DFT results

[HSE] near-interface N vacancy in HfO2/GaN(0001), 0.9 Å into the GaN from interface 2 (N-face (000-1) GaN against HfO2), site bonded to 3 Ga + 1 Hf (remark: one site in one model): net spin moment, q = -3 = 0.00 μ_B, shortest distance between neighbouring atoms across the vacancy, Ga-Hf, charge state -3 = 2.74 Å
[HSE] an O vacancy with added 2 H near the interface of orthorhombic Hf0.5Zr0.5O2(100) on amorphous SiO2, 0.6 Å into the amorphous SiO2 from interface 1 (remark: one site in one model): net spin moment, q = +1 = 1 μ_B, largest atomic Hirshfeld spin population, on Zr, charge state +1 = 0.37 μ_B
[HSE] vacant O site with 2 N occupying 2 adjacent O sites, near the amorphous Al2O3/amorphous InGa3Zn2O8 interface, 0.3 Å deep in a-InGa3Zn2O8, measured from interface 1 (remark: one site in one model; involves a charge at which two N have bonded as N2 or its anion; the defect moves or rebonds away from this site): net spin moment, q = +6 = 0.00 μ_B
[HSE] interstitial hydrogen near the interface between GeO2 and Ge(001), on the a-GeO2 side, 0.3 Å from interface 2, bonds: 1 O at charge +1, 1 Ge at charge -1 (remark: one site in one model): net spin moment, q = +1 = 0.00 μ_B, d(H–O), shortest bond of the H atom, q = +1 = 0.967 Å, atomic charge of H in the intrinsic atomic orbital basis, charge state +1 = 0.41 e
[HSE] Ge on Si's site near the interface of pseudomorphic Si0.5Ge0.5 on Si(001), d = 7.5 Å into Si from interface 1, 4 bonded Si neighbours (remark: one site in one model): net spin moment, q = 0 = 0.00 μ_B, d(Ge–Si), shortest bond of the Ge atom, q = 0 = 2.393 Å, atomic charge of Ge in the intrinsic atomic orbital basis, charge state 0 = -0.09 e
[HSE] near-interface Zn_Si in an a-SiO2/a-InGaZnO4 stack, within a-SiO2, 0.8 Å beyond interface 2, first shell of 4 O (remark: one site in one model): net spin moment, q = -1 = 1 μ_B, d(Zn–O), shortest bond of the Zn atom, q = -1 = 1.894 Å, atomic charge of Zn in the intrinsic atomic orbital basis, charge state -1 = 1.55 e, largest atomic Hirshfeld spin population, on O, charge state -1 = 0.75 μ_B
[r²SCAN] single Ni impurity in hydrogenated a-SiC with 42% H, defect charge +1, energetically preferred site of each cell, arithmetic mean over cells (remark: the glass is a bond-switching model): net magnetic moment (spin) = 1 μ_B
[HSE] a Ga vacancy with added H near the interface of Al2O3 on GaN(0001), 0.8 Å into the GaN from interface 1, the Ga face, (0001), of GaN against Al2O3 (remark: one site in one model; a broken-symmetry spin state): net spin moment, q = 0 = 0.00 μ_B, d(H–N), shortest bond of the H atom, q = 0 = 1.021 Å, atomic charge of H in the intrinsic atomic orbital basis, charge state 0 = 0.31 e, largest atomic Hirshfeld spin population, on N, charge state 0 = -0.77 μ_B
[HSE06+D3(BJ)] an S vacancy with added NH near the interface of amorphous HfO2 on monolayer MoS2, 1.5 Å into the monolayer MoS2 from interface 1 (remark: one site in one model; the passivant doesn't stay bonded at the defect): net spin moment, q = +2 = 0.00 μ_B
[HSE] Si-Si + 2H complex at a regular bond near the Si4O5N2/Si(001) interface, 0.1 Å deep in a-Si4O5N2, measured from interface 2 (remark: one site in one model): net spin moment, q = 0 = 0.00 μ_B
[HSE] O vacancy with added 2 H near the interface of SiO2 on Si(001) (model 2), 5.2 Å deep in a-SiO2, measured from interface 1 (remark: one site in one model): net spin moment, q = 0 = 0.00 μ_B
[HSE] O vacancy with added NH near the a-La2O3/a-SiO2 interface, 0.5 Å deep in a-La2O3, measured from interface 1 (remark: one site in one model): net spin moment, q = 0 = 0.00 μ_B
[HSE] oxygen interstitial close to the amorphous HfO2/amorphous InGaZn4O7 interface, 2.4 Å from interface 1 in a-HfO2, coordinated by 3 Hf and 1 O in the +2 charge state and by 4 Hf in the -2 charge state (remark: one site in one model; the defect moves or rebonds away from this site): net spin moment, q = 0 = 0.00 μ_B, d(O–Hf), shortest bond of the O atom, q = 0 = 2.070 Å, atomic charge of O in the intrinsic atomic orbital basis, charge state 0 = -0.79 e
[HSE] O vacancy with 2 N in place of 2 O beside it near the interface of monoclinic HfO2(001) on amorphous SiO2, 0.2 Å from interface 1 in m-HfO2 (remark: one site in one model; involves a charge at which two N have bonded as N2 or its anion; the defect moves or rebonds away from this site): net spin moment, q = +4 = 0.00 μ_B
[HSE] carbon at an interstitial site near the interface of nitrided SiO2 with the polar basal faces of 4H-SiC, 5.6 Å into the amorphous SiO2 from interface 2, the C face, (000-1), of 4H-SiC against nitrided SiO2, bonded to 2 O + 1 Si at charge +2, bonded to 1 O + 2 Si at charge -2 (remark: one site in one model): net spin moment, q = +2 = 0.00 μ_B, d(C–O), shortest bond of the C atom, q = +2 = 1.253 Å, atomic charge of C in the intrinsic atomic orbital basis, charge state +2 = 0.37 e
[HSE] V_GaH_2 complex near the Al2SiO5/GaN(0001) interface, interface 1 (Al2SiO5 on Ga-polar GaN(0001)), 3.5 Å into the GaN (remark: one site in one model; a broken-symmetry spin state): net spin moment, q = +1 = 0.00 μ_B, largest atomic Hirshfeld spin population, on N, charge state +1 = 0.74 μ_B